Computed values

We ran r2SCAN meta-GGA on CuPt-ordered AlGaAs$_2$ (pressure: 0.5 GPa) (remark: without LO-TO splitting) and found that its maximum zone-center phonon frequency (no LO-TO splitting) is 367 cm^-1.
We ran r2SCAN meta-GGA on Ga$_2$InBSb$_3$P (space group #8) and found that its lowest ω$_{opt}$(Γ) (< 0 if imaginary) is 34.54 cm^-1.
We ran r2SCAN meta-GGA on TaZrScO$_6$ (space group #102) (-2.4% (001) biaxial strain) and found that its half-trace of the in-plane stress tensor (compression negative) is -9.273 GPa.
We ran r2SCAN+D3(BJ) on Ga$_4$SeS$_5$ (space group #8) and found that its crystallographic density D$_x$ is 4.187 g/cm³, its ⟨d$_{NN}$⟩ is 2.314 Å, its unit cell dimension a is 18.70 Å, its unit-cell edge length b is 3.665 Å, its length of lattice vector c is 5.997 Å and its β angle of the conventional unit cell is 90.97 deg.